Simulation summary

At the B2GP-PLYP-D3(BJ)//ωB97X-D3(BJ) level, the gas-phase dissociation InCl2(Me-amd) → InCl2 + Me-amd (Me-amd: N,N'-dimethylacetamidinato) (remark: not checked against measurements) shows a ΔE_diss(0 K) of 3.67 eV.
At the PBE0-D3(BJ)//ωB97X-D3(BJ) level, the gas-phase dissociation CoFCl → CoF + Cl (remark: not checked against measurements; a ground state's spin is unsure) shows a ΔE_diss(0 K) of 4.37 eV.
According to PBE0-D3(BJ)//ωB97X-D3(BJ), the reaction SrH2(g) → SrH(g) + H(g) (remark: not checked against measurements) has a ΔE_diss(0 K) of 2.26 eV.
At the PBE0-D3(BJ)//ωB97X-D3(BJ) level, the gas-phase dissociation RuMe3 → RuMe2 + CH3 (remark: not checked against measurements) shows a ΔE_diss(0 K) of 2.41 eV.
At the PBE0-D3(BJ)//ωB97X-D3(BJ) level, the gas-phase dissociation Ir(Me-amd)(CO)2 → Ir(CO)2 + Me-amd (Me-amd: N,N'-dimethylacetamidinato) (remark: not checked against measurements) shows a ΔE_diss(0 K) of 4.33 eV.
According to r2SCAN-D4//ωB97X-D3(BJ), the reaction BF2(OH)(g) → BF(OH)(g) + F(g) (remark: not checked against measurements) has a ΔE_diss(0 K) of 7.07 eV.
According to B2GP-PLYP-D3(BJ)//ωB97X-D3(BJ), bond scission in a free SiH(OH)3 molecule to form SiH(OH)2 and OH (remark: not checked against measurements) has a ΔE_diss(0 K) of 5.74 eV.
At the PBE0-D3(BJ)//ωB97X-D3(BJ) level, bond scission in a free Fe(CO)2(NO)2 molecule to form Fe(CO)2(NO) and NO (remark: not checked against measurements) shows a ΔE_diss(0 K) of 1.85 eV.
According to r2SCAN-D4//ωB97X-D3(BJ), the reaction CaF2(g) → CaF(g) + F(g) (remark: not checked against measurements) has a ΔE_diss(0 K) of 6.01 eV.
At the ωB97M-V//ωB97X-D3(BJ) level, the gas-phase dissociation InCl2(NMe2) → InCl(NMe2) + Cl (remark: not checked against measurements) shows a ΔE_diss(0 K) of 3.74 eV.
At the B2GP-PLYP-D3(BJ)//ωB97X-D3(BJ) level, the gas-phase dissociation AlCl3(NHMe2) → AlCl2(NHMe2) + Cl (remark: not checked against measurements) shows a ΔE_diss(0 K) of 5.37 eV.
According to B2GP-PLYP-D3(BJ)//ωB97X-D3(BJ), the gas-phase dissociation GeMe2Br2 → GeMe2Br + Br (remark: not checked against measurements) has a ΔE_diss(0 K) of 3.64 eV.
According to B2GP-PLYP-D3(BJ)//ωB97X-D3(BJ), the reaction VOBr(g) → VO(g) + Br(g) (remark: not checked against measurements) has a ΔE_diss(0 K) of 3.85 eV.
According to B2GP-PLYP-D3(BJ)//ωB97X-D3(BJ), the gas-phase dissociation GeMe3Cl → GeMe3 + Cl (remark: not checked against measurements) has a ΔE_diss(0 K) of 4.47 eV.
According to CCSD(T)//ωB97X-D3(BJ), the gas-phase dissociation IrOF4 → IrOF3 + F (remark: not checked against measurements; some of this molecule's thresholds have a large triples correction) has a ΔE_diss(0 K) of 2.42 eV.
According to ωB97M-V//ωB97X-D3(BJ), the gas-phase dissociation NiCl2(NMe3) → NiCl2 + NMe3 (remark: not checked against measurements) has a ΔE_diss(0 K) of 1.38 eV.
At the B2GP-PLYP-D3(BJ)//ωB97X-D3(BJ) level, the gas-phase dissociation Et2S2 → CH3CH2SS + C2H5 (parent molecule: diethyl disulfide) (remark: not checked against measurements) shows a ΔE_diss(0 K) of 2.37 eV.
At the B2GP-PLYP-D3(BJ)//ωB97X-D3(BJ) level, the gas-phase dissociation BMe2(NMe3) → BMe2 + NMe3 (remark: not checked against measurements) shows a ΔE_diss(0 K) of 1.00 eV.
According to ωB97M-V//ωB97X-D3(BJ), the reaction ZnF(NH2)(g) → Zn(NH2)(g) + F(g) (remark: not checked against measurements) has a ΔE_diss(0 K) of 5.40 eV.
According to B2GP-PLYP-D3(BJ)//ωB97X-D3(BJ), the gas-phase dissociation SiMe2(NHtBu) → SiMe2 + NHtBu (remark: not checked against measurements) has a ΔE_diss(0 K) of 3.24 eV.
According to PBE0-D3(BJ)//ωB97X-D3(BJ), the reaction AsO(OH)2(g) → As(OH)2(g) + O(g) (remark: not checked against measurements) has a ΔE_diss(0 K) of 3.56 eV.
At the CCSD(T)//ωB97X-D3(BJ) level, the gas-phase dissociation HfCpH3 → HfCpH2 + H (remark: not checked against measurements) shows a ΔE_diss(0 K) of 3.36 eV.
At the PBE0-D3(BJ)//ωB97X-D3(BJ) level, the gas-phase dissociation 1,4-C6H4F2 → C6H4F (SMILES Fc1cc[c]cc1) + F (parent molecule: 1,4-difluorobenzene) (remark: not checked against measurements) shows a ΔE_diss(0 K) of 5.36 eV.
According to PBE0-D3(BJ)//ωB97X-D3(BJ), the reaction SbFCl2(g) → SbCl2(g) + F(g) (remark: not checked against measurements) has a ΔE_diss(0 K) of 4.48 eV.
According to CCSD(T)//ωB97X-D3(BJ), the reaction InH(NH2)2(g) → In(NH2)2(g) + H(g) (remark: not checked against measurements) has a ΔE_diss(0 K) of 3.05 eV.
At the PBE0-D3(BJ)//ωB97X-D3(BJ) level, the reaction HfOBr(g) → HfO(g) + Br(g) (remark: not checked against measurements) shows a ΔE_diss(0 K) of 3.77 eV.
At the CCSD(T)//ωB97X-D3(BJ) level, the reaction GeH2Cl(g) → GeH2(g) + Cl(g) (remark: not checked against measurements) shows a ΔE_diss(0 K) of 2.96 eV.
At the B2GP-PLYP-D3(BJ)//ωB97X-D3(BJ) level, the gas-phase dissociation WOF4(NHMe2) → WF4(NHMe2) + O (remark: not checked against measurements) shows a ΔE_diss(0 K) of 7.48 eV.
At the ωB97M-V//ωB97X-D3(BJ) level, the gas-phase dissociation SiH3(NEtMe) → SiH2(NEtMe) + H (remark: not checked against measurements) shows a ΔE_diss(0 K) of 3.80 eV.
At the PBE0-D3(BJ)//ωB97X-D3(BJ) level, bond scission in a free Ru(CO)4(N2) molecule to form Ru(CO)3(N2) and CO (remark: not checked against measurements) shows a ΔE_diss(0 K) of 1.26 eV.
According to r2SCAN-D4//ωB97X-D3(BJ), the reaction RuI(CO)4(g) → Ru(CO)4(g) + I(g) (remark: not checked against measurements) has a ΔE_diss(0 K) of 1.98 eV.
At the PBE0-D3(BJ)//ωB97X-D3(BJ) level, the gas-phase dissociation ZrCpBr2 → ZrBr2 + Cp (remark: not checked against measurements) shows a ΔE_diss(0 K) of 4.73 eV.